Q: What does r2SCAN+rVV10 on rescaled PBEsol geometries give for the crystal surface cut parallel to the (5 -1 1) plane of cubic AlNi (space group Pm-3m, no. 221) (unreconstructed, vicinal to Al-ended (100), lowest-energy edge termination in PBEsol at midway chemical potentials, whose least coordinated atom is Al with 7 neighbours, with 1 fewer Al atom per period than the crystal and its terraces would have) (remark: not checked against measurements)?
A: The surface energy (chemical potentials midway between the pure elements' limits) is 2.4 J/m2.

Task: estimate the transition-state theory on HSE06-D3(BJ)//r2SCAN+rVV10 result for the reaction O-H* + ZrCl4 → O-ZrCl3* + HCl on a-SiO2 (4.1 OH/nm²) (supercell area 1.45 nm², p_gas = 10 Pa) (remark: r2SCAN+rVV10 missed its lab check on sticking probabilities; one patch of a glass that a learned potential made; the slab has a lower form).
Answer: log10 of the net rate per site in s⁻¹, ignoring competing reactions (150 °C) 4.2, log10 of the net rate per site in s⁻¹, ignoring competing reactions (250 °C) 4.2, log10 of the net rate per site in s⁻¹, ignoring competing reactions (350 °C) 4.1 and log10 of the net rate per site in s⁻¹, ignoring competing reactions (450 °C) 3.9

Q: What does HSE06 give for substitutional K on the Si site in 4H-SiC (space group P6_3mc, no. 186) (Wyckoff 2a site, 4-fold coordinated by C, mean neighbour distance 1.88 Å)?
A: The emission width at 300 K (electron capture at charge 0) is 0.45 eV.

Q: What does rev-vdW-DF2 give for an adatom of Se on free-standing monolayer 1T-ZrSe2 (remark: such values missed their lab check)?
A: The transition level above valence band (+2/0) is -0.52 eV, the transition level below conduction band (+2/0) is 0.98 eV, the transition level relative to the vacuum level (+2/0) is -6.28 eV, the transition level above valence band (0/-2) is 0.71 eV, the transition level below conduction band (0/-2) is -0.25 eV and the transition level relative to the vacuum level (0/-2) is -5.05 eV.

Task: estimate the r2SCAN+rVV10 result for the reaction Si(nBu)(OH)3 → Si(nBu)(OH)2* + OH* (Si(nBu)(OH)3 = butyltrihydroxysilane) on clean Mo(110) surface (1.12 nm² periodic slab model) (remark: not checked against measurements).
Answer: reaction energy (from the separated reactants to the adsorbed products, with the surface annealed) -2.58 eV

Task: estimate the transition-state theory on PBE0-D3(BJ) with Lindemann falloff result for the gas-phase reaction AlH(N(CH3)2)2 → AlH2(N(CH3)2) + CH3NCH2 (remark: the same calculation in ωB97M-V missed its lab check on main-group rates; the saddle lies below the separated products).
Answer: log10 of the rate constant in s⁻¹ (300 °C, in 100 Pa of N2) -2.5

Task: estimate the scalar-relativistic r2SCAN result for an isolated pair of neutral O and Co atoms (lowest electronic state found, spin-unrestricted).
Answer: expectation value of S² (0.9 Å apart) 3.75, expectation value of S² (1 Å apart) 3.75, expectation value of S² (1.1 Å apart) 3.75, expectation value of S² (1.2 Å apart) 3.75, expectation value of S² (1.3 Å apart) 3.76 and expectation value of S² (1.4 Å apart) 3.76

Task: estimate the r2SCAN molecular dynamics result for one impact of a neutral 4 eV Xe atom on clean Pt(111) surface (45° off-normal incidence, aimed along a line 0.44 Å from one top-layer Pt atom and 1.89 Å from another, substrate temperature 0 K, depths relative to the highest substrate atom, negative above it) (remark: one trajectory, not a mean).
Answer: gain in potential energy (at 1.3 fs) -0.07 eV, gain in potential energy (at 27.2 fs) -0.11 eV, gain in potential energy (at 53.6 fs) -0.12 eV, gain in potential energy (at 80.1 fs) -0.01 eV, gain in potential energy (at 107.5 fs) 0.57 eV and gain in potential energy (at 137.4 fs) 1.30 eV

Q: What does PBE0-D3(BJ) give for gaseous Mo(NEt2)5?
A: The dipole moment is 0.33 D, the HOMO energy is -4.53 eV, the calculated HOMO-LUMO gap is 3.08 eV, the zero-point energy is 1834.4 kJ/mol, the standard entropy at 298 K is 877 J/(mol K) and the harmonic wavenumber of the strongest infrared band is 1042 cm-1.

Q: What does PBEsol give for the perovskite polymorph of CaHfO3 ((111) epilayer with 0% biaxial strain, sp. gr. P21/c, pseudocubic a ≤ b ≤ c) (remark: the same calculation in r2SCAN+rVV10 missed its lab check; r2SCAN+rVV10 missed a lab check of how strain shifts anatase's soft mode)?
A: The soft-mode frequency along a is 80 cm-1, the soft-mode frequency along b is 177 cm-1, the soft-mode frequency along c is 177 cm-1, the soft-mode share of the ionic permittivity along a is 0.38, the soft-mode share of the ionic permittivity along b is 0.27 and the soft-mode share of the ionic permittivity along c is 0.27.

Task: estimate the LAK on r2SCAN geometries result for an O atom (bonded to 3 In and 1 Zn; 3.00 Å from the defect) at interstitial H (charge -1; as H on metal; nearest metals In at 1.9 Å, In at 1.9 Å, Zn at 2.8 Å, Zn at 2.9 Å and In at 3.1 Å) in amorphous indium-zinc oxide (5:1 In:Zn) (remark: such values missed their lab check; a learned potential made the glass; usually not the lowest form at this charge; includes a lasting rearrangement of the glass).
Answer: quadrupole coupling C_Q of ¹⁷O -1.71 MHz

Task: estimate the r2SCAN+rVV10 result for wurtzite GaN with Sb on 4.17% of the cation sites (stress-free, one quasi-random Ga46Sb2N48 cell, lowest unconstrained path found for polarization reversal in 48 formula units) (remark: not checked against measurements; the saddle is unconfirmed; may be too low).
Answer: switching barrier 118.5 meV per formula unit

Task: estimate the PBE0-D3(BJ)//ωB97X-D3(BJ) result for the gas-phase ion-pair formation e⁻ + Bi(SiH3)3 → Bi(SiH3)2⁺ + SiH3⁻ + e⁻ (remark: not checked against measurements).
Answer: thermochemical threshold energy at 0 K 8.48 eV

Task: estimate the r2SCAN+rVV10 result for bis(cyclopentadienyl)dimethylhafnium adsorbed on clean Ru(0001) surface (1.01 nm² periodic slab model).
Answer: molecular adsorption energy (negative if bound) -1.96 eV

Task: estimate the optB88-vdW//rev-vdW-DF2 result for the Si-terminated MoSi2(10-11) slab (hexagonal bulk structure) with SiBr2I2 adsorbed (remark: the same calculation in rev-vdW-DF2 missed its lab check).
Answer: adsorption energy (negative if bound) -0.81 eV and formation energy (against HBr(g), SiH4(g), HI(g) and H2(g)) -3.71 eV

Q: What does HSE06 give for wurtzite-type AlN with lithium substituted on 8.33% and silicon on 16.7% of the cation sites (stress-free, Al36Si8Li4N48 SQS supercell, one configuration) (remark: this method missed its lab check)?
A: The calculated band gap (counting any defect levels) is 3.8 eV.